Calculated properties

Calculations on Sc₄PtAu₃ [Pmm2] with DFT (r2SCAN) yield a colour CIELAB (L*) of 77, a colour CIELAB (a*) of 1, a colour CIELAB (b*) of 14 and a colour CIELAB (C*) of 14. With DFT (r2SCAN), we obtain for KEuPd₂F₈ [I422] a site moments (Eu) of 6.10 μB and a site moments (Pd) of -0.06 μB. With DFT (r2SCAN), we obtain for Y₃Ag₄In₂ [C2/m] an interband ε2 (0.5 eV) of 77, an interband ε2 (0.75 eV) of 56, an interband ε2 (1 eV) of 35, an interband ε2 (1.25 eV) of 24, an interband ε2 (1.5 eV) of 18 and an interband ε2 (2 eV) of 10. Calculations on TlAuCl₃ [C2/m] with r2SCAN+rVV10 yield a nearest neighbours (Au–Cl) of 2.28 Å and a nearest neighbours (Tl–Cl) of 3.18 Å. With DFT (r2SCAN), we obtain for AgCd₂IO₆ [R3] a mean electron mass of 0.25 m_e. Calculations on Y₆IrCl₁₀ [P1̄] with r2SCAN+rVV10 yield an electrons per atom (filled shells, Y 4d) of 1.7, a band centre from the Fermi level (filled shells, Y 4d) of -3.59 eV, an electrons per atom (filled shells, Ir 5d) of 7.8, a band centre from the Fermi level (filled shells, Ir 5d) of -3.27 eV, an electrons per atom (filled shells, Cl 3p) of 5.4 and a band centre from the Fermi level (filled shells, Cl 3p) of -6.08 eV. With DFT (r2SCAN), we obtain for EuNb2V2O11 [R-3m] a net moment of 0.43 μB/atom. With DFT (r2SCAN), we obtain for Ba₂Sr₂Zn [I4/mmm] a magnetisation of 0.026 T and a spin polarisation at Fermi level of -28 %.